DFT results

When orthorhombic IrLa₃Se₂ (Fddd, no. 70) is calculated with r²SCAN+rVV10, the formation enthalpy is -1.77 eV atom⁻¹. When hexagonal CuGeTm (P6₃/mmc, no. 194) is calculated with r2SCAN meta-GGA, the shortest Cu–Ge distance is 2.40 Å and the shortest Tm–Cu distance is 3.02 Å. We ran r²SCAN+rVV10 on BaInPbH (P3m1) and found that its modulus of the hydrogen nuclear quadrupole coupling e²Qq/h is 0.022 MHz and its highest-frequency H NQR line is 0.016 MHz. When orthorhombic half-doped lanthanum strontium manganite (Imm2, no. 44) is calculated with r²SCAN+U, the average Bader volume per Sr atom is 14.9 Å³, the average Bader volume per La atom is 17.3 Å³, the average Bader volume per Mn atom is 6.9 Å³ and the average Bader volume per O atom is 11.5 Å³.